DFT results

N on O's site in amorphous InGaZnO4 of low density (4.75 g/cm³), at an O site originally bonded to Ga at 1.82 Å, In at 2.06 Å, In at 2.11 Å
functional: DFT (r2SCAN)
remark: a learned potential made the glass; not checked against measurements, and a related check on crystals missed; a single hole may be bound too weakly; one site in one model
correlation energy U including structural relaxation: 0.57 eV

interstitial O in amorphous In-Ga-Zn oxide (In:Ga:Zn = 3:2:1), at a site where it rests at charge 0 as a peroxide ion, with O bonded to Ga at 1.89 Å, Ga at 2.06 Å, and O bonded to Ga at 2.08 Å, In at 2.15 Å, In at 2.34 Å
functional: DFT (r2SCAN)
remark: a learned potential made the glass; not checked against measurements, and a related check on crystals missed; a single hole may be bound too weakly; one site in one model
correlation energy U including structural relaxation: 0.06 eV

N on O's site in amorphous In-Zn oxide (In:Zn = 2:1), at an O site originally bonded to Zn at 1.98 Å, In at 2.12 Å, In at 2.12 Å, In at 2.59 Å
functional: DFT (r2SCAN)
remark: a learned potential made the glass; not checked against measurements, and a related check on crystals missed; a single hole may be bound too weakly; one site in one model; in a larger cell the conduction band may take its electrons
correlation energy U including structural relaxation: 0.38 eV

extra O atom at an interstitial site near the amorphous Al2O3/amorphous InGaZnO4 interface, d = 1.5 Å from interface 1 into a-InGaZnO4, bonding: 1 O (q = +2), 1 Al + 1 Ga (q = -2)
functional: TASK
remark: one site in one model; includes a wider rearrangement of the stack; the defect moves or rebonds away from this site; not converged with the cell's size; its depth differs with its charge; the same calculation in HSE06 missed its lab check
defect effective U parameter centered on charge state -1: -2.38 eV

peroxide O-O dimer (self-trapped holes, defect charge +2) in amorphous In-Ga-O (2:1 In:Ga), located within a few Å of an O atom contributing to the VBM, whose bonds to In were originally 2.02, 2.07 and 2.14 Å long
functional: HISS
remark: a learned potential made the glass; not checked against measurements, and a related check on crystals missed; a single hole may be bound too weakly; one site in one model
correlation energy U including structural relaxation: -1.33 eV

(O2)_i in amorphous In–Ga–Zn–O (In:Ga:Zn = 2:1:2), sites beside voids, averaged
functional: HISS
remark: a learned potential made the glass; not checked against measurements, and a related check on crystals missed
correlation energy U including structural relaxation: 0.31 eV

O vacancy close to the Si(001)/SiO2 interface, 0.2 Å on the Si side of interface 2, site bonded to 2 Si atoms
functional: TASK
remark: one site in one model; the same calculation in HSE06 missed its lab check
defect effective U parameter centered on charge state +1: -1.09 eV

vacant O site near the interface of SiO2 on Si3N4, at a depth of 0.4 Å in amorphous SiO2 from interface 1, 2-fold coordinated by Si
functional: TASK
remark: one site in one model; the carrier is trapped on other atoms nearby; the same calculation in HSE06 missed its lab check
defect effective U parameter centered on charge state 0: 3.68 eV
defect effective U parameter centered on charge state -1: 0.59 eV

oxygen interstitial defect in a-In-Zn-O, In/Zn = 1/1, at a site where it rests at charge 0 as a peroxide ion, with O bonded to In at 2.19 Å, In at 2.23 Å, In at 2.30 Å, and O bonded to Zn at 1.99 Å, In at 2.27 Å
functional: DFT (r2SCAN)
remark: a learned potential made the glass; not checked against measurements, and a related check on crystals missed; a single hole may be bound too weakly; one site in one model; includes a lasting rearrangement of the glass
correlation energy U including structural relaxation: 0.06 eV

interstitial C near the SiO2/4H-SiC interfaces on both polar faces, 0.6 Å into the amorphous SiO2 from interface 2, the C face, (000-1), of 4H-SiC against SiO2, bonded to 1 C + 2 O at charge +2, bonded to 1 C + 1 H + 1 O + 1 Si at charge -2
functional: hybrid DFT (HSE06)
remark: one site in one model; includes a wider rearrangement of the stack; the defect moves or rebonds away from this site; this method missed its lab check
defect effective U parameter centered on charge state -1: 0.07 eV

V_O near the a-HfO2/a-InGaZn4O7 interface, at a depth of 2.7 Å in amorphous InGaZn4O7 from interface 1, with 1 Ga and 3 Zn nearest neighbors
functional: HISS
remark: one site in one model; includes a wider rearrangement of the stack; not converged with the cell's size; a lower structure may be missing; the same calculation in HSE06 missed its lab check
defect effective U parameter centered on charge state +1: -1.45 eV

interstitial H near the interface of amorphous Al2O3 on amorphous SiO2, 4.9 Å into the amorphous Al2O3 from interface 2, bonded to 1 O at charge +1, bonded to 2 Al at charge -1
functional: DFT (r2SCAN)
remark: one site in one model; includes a wider rearrangement of the stack; the H stays a proton, with its electrons on the stack's own atoms; not converged with the cell's size; the same calculation in HSE06 missed its lab check
defect effective U parameter centered on charge state 0: -3.19 eV

O2 interstitial in amorphous Ga-Zn oxide with a cation ratio of Ga:Zn = 1:5, at the edge of a void, settling at charge 0 as a triplet O2 molecule attached by a 2.40 Å O–Zn bond, the remaining O having zero metal coordination
functional: hybrid DFT (HSE06)
remark: a learned potential made the glass; not checked against measurements, and a related check on crystals missed; one site in one model
correlation energy U including structural relaxation: 0.38 eV

Si dangling bond back-bonded to three Si atoms near the interface of a Si(001)/SiO2/HfO2 stack, depth 0.6 Å in the Si, upper (001) face against SiO2, interface 1
functional: TASK
remark: one site in one model; the same calculation in HSE06 failed its lab check
defect effective U parameter centered on charge state 0: 0.84 eV

O vacancy close to the Si(001)/HfO2 interface, Si(001)/a-HfO2, lower interface (#2), 3.2 Å into the HfO2, bonded to 3 Hf
functional: HISS
remark: one site in one model; not converged with the cell's size; a lower structure may be missing; the same calculation in HSE06 missed its lab check
defect effective U parameter centered on charge state +1: 0.84 eV

N on O's site in amorphous In-Ga-Zn oxide (In:Ga:Zn = 5:1:6), at an O site originally bonded to Ga at 1.82 Å, Zn at 1.85 Å, In at 2.06 Å
functional: hybrid DFT (HSE06)
remark: a learned potential made the glass; not checked against measurements, and a related check on crystals missed; a single hole may be bound too weakly; one site in one model
correlation energy U including structural relaxation: -0.21 eV

O vacancy near the monoclinic-HfO2(001)/amorphous-SiO2 interface, at a depth of 4.8 Å in amorphous SiO2 from interface 1, 2-fold coordinated by Si
functional: hybrid DFT (HSE06)
remark: one site in one model; this method missed its lab check
defect effective U parameter centered on charge state +1: -0.67 eV

oxygen interstitial defect in a-In-Ga-O, In/Ga = 1/1, local structure when q = 0: peroxide unit, one O bound to Ga/In/In at 1.90/2.18/2.53 Å, the other to In/In at 2.13/2.43 Å
functional: HSE06 (relaxed in HSE06)
remark: a learned potential made the glass; not checked against measurements, and a related check on crystals missed; one site in one model
correlation energy U including structural relaxation: -0.44 eV

(O2)_i in amorphous In–Ga–Zn–O (In:Ga:Zn = 2:3:1), cavity-adjacent position occupied in the 0 charge state by spin-triplet O2, both O atoms uncoordinated by metal
functional: DD-PBE0
remark: a learned potential made the glass; not checked against measurements, and a related check on crystals missed; one site in one model
correlation energy U including structural relaxation: 0.01 eV

extra H atom at an interstitial site near the amorphous Al2O3/amorphous InGaZn4O7 interface, within amorphous InGaZn4O7, 1.7 Å off interface 2, attached to 1 O in charge state q = +1, to 2 Zn in charge state q = -1
functional: DFT (r2SCAN)
remark: one site in one model; its depth differs with its charge; the same calculation in HSE06 missed its lab check
defect effective U parameter centered on charge state 0: -3.44 eV

N vacancy close to the Si(001)/Si4O5N2 interface, at a depth of 2.1 Å in amorphous Si4O5N2 from interface 1, 3-fold coordinated by Si
functional: TASK
remark: one site in one model; the defect moves or rebonds away from this site; includes a wider rearrangement of the stack; not converged with the cell's size; the same calculation in HSE06 missed its lab check
defect effective U parameter centered on charge state 0: 0.23 eV

N vacancy near the interface of a Si3N4 layer on the polar faces of GaN, interface 1 between GaN (Ga face, (0001)) and amorphous Si3N4, 1.2 Å into the Si3N4, mixed site with 1 Ga and 2 Si neighbours
functional: hybrid DFT (HSE06)
remark: one site in one model; this method missed its lab check
defect effective U parameter centered on charge state +2: -0.60 eV
defect effective U parameter centered on charge state +1: 2.15 eV
defect effective U parameter centered on charge state 0: 0.18 eV